Compound & Symmetry & System & Theory & Result \\
\hline
MgCr₂Se₄ & #227 & - & Boltzmann equation in r²SCAN & wave-like tunneling fraction of the lattice thermal conductivity at 300 K from the Boltzmann transport equation with r2SCAN 1.96 %; ⟨Γ/ω⟩ (phonon BTE, r2SCAN, 300 K) 0.53 % \\
Rb₂InGe₄As₇ & #8 & non-spin-polarized & r²SCAN+rVV10 & formation enthalpy -0.27 eV atom⁻¹ \\